At the DFT-r2SCAN level, P_Zn in chalcopyrite zinc germanium arsenide (No. 122) (1/16 substitution) shows a cell parameter a of 5.696 Å, a cell parameter along the c axis of 11.24 Å, an average distance from the dopant site to its 4 nearest neighbors of 2.541 Å and a lattice volume change on a per-atom basis of 1.164 %. According to DFT-r2SCAN, Mo_Zr (site 3 of 3) in HfZr5N5 (No. 2) (1/15 substitution) has a cell parameter a of 4.571 Å, a lattice parameter b of 5.598 Å, a cell parameter along the c axis of 6.427 Å, an average distance from the dopant site to its 5 nearest neighbors of 2.288 Å and a lattice volume change on a per-atom basis of -1.121 %. According to DFT-PBEsol, NbFeCo4 (No. 216) has a cell parameter a of 6.522 Å. According to DFT-r2SCAN, As_Te (site 1 of 3) in a sheet of W2SeTe3 (1/18 substitution) has a cell parameter a of 3.485 Å, a lattice parameter b of 6.039 Å, a thickness d from the bottommost to the topmost atom of 3.727 Å, an average distance from the dopant site to its 3 nearest neighbors of 2.563 Å and a per-atom area change ΔA/A0 of -0.548 %.